First-principles data

Formula, Symmetry, System, Theory, Calculated VBM–CBM gap [eV], experiment
TaSe2 (tantalum diselenide), "R-3m, #166", +3% biaxial strain parallel to (0001), HSE06+D3(BJ), 0.00, "unstrained TaSe2 (phase not stated): band gap 0 eV (a metal, no gap)"
Zr2Sn3S4Se6, P3m1, -, PBEsol0, 1.58, -
ReAlSn, "P4/nmm, #129", -, HSE06, 0.67, -
NiCu, "Pm-3m, #221", in the unit cell of PdCu, HSE06, 0.00, -
PdTeIBr, P21/m, -, HSE06+D3(BJ), 0.38, -
InGa2Te2Se, "Cm, #8", -1.5% biaxial strain parallel to (001), HISS+SOC, 1.84, -
LiBiSSe, R3m, -, GW (G0W0@HSE06), 2.00, -
Rb2CdO2, "Ibam, #72", -, HSE06, 2.61, -